Task: estimate the PBEsol result for ClFHRb (Cm).
Answer: piezoelectric coefficient e$_{33}$ along the direction of its maximum 0.19 C/m2, d$_{h}$ 5.6 pC/N, max. k_t² 3.2 %, maximum effective transverse piezoelectric coefficient e$_{31}$,f 0.20 C/m2 and maximum piezoelectric energy-harvesting FOM (e$_{31}$,f)²/(ε_0ε_r) 0.9 GPa

Task: estimate the PBEsol result for AsF$_{4}$Na (C2).
Answer: piezoelectric coefficient e$_{33}$ along the direction of its maximum 0.40 C/m2, largest d$_{33}$ over all crystal orientations 22.7 pC/N, highest longitudinal piezoelectric g constant 543.3 mV m/N, maximum shear piezoelectric coefficient 35.5 pC/N, d$_{h}$ 11.7 pC/N and max. k_t² 11.8 %

Task: estimate the PBEsol result for BDyGeO$_{5}$ (P3$_{1}$).
Answer: piezoelectric coefficient e$_{33}$ along the direction of its maximum 0.75 C/m2, largest d$_{33}$ over all crystal orientations 3.4 pC/N, highest longitudinal piezoelectric g constant 33.7 mV m/N, maximum shear piezoelectric coefficient 7.1 pC/N, d$_{h}$ 2.3 pC/N and max. k_t² 1.3 %

Task: estimate the r²SCAN+rVV10 result for LiSe$_{7}$SiY$_{3}$ (P6$_{3}$).
Answer: piezoelectric coefficient e$_{33}$ along the direction of its maximum 1.95 C/m2, largest d$_{33}$ over all crystal orientations 91.5 pC/N, highest longitudinal piezoelectric g constant 250.1 mV m/N, maximum shear piezoelectric coefficient 98.0 pC/N, d$_{h}$ 21.9 pC/N and max. k_t² 28.0 %